Simulation summary

At the r²SCAN+rVV10 level, polar orthorhombic (Pca21) HfO2 with Sc on 6.25% of the cation sites and compensating vacancies on 1.56% of the O sites ((111) film at +2% biaxial strain, one quasi-random Hf30Sc2O63 cell, lowest unconstrained path found for polarization reversal in 32 formula units) (remark: not checked against measurements; the path passes a structure below both polar states) shows a switching barrier Eb of 26.2 meV per formula unit.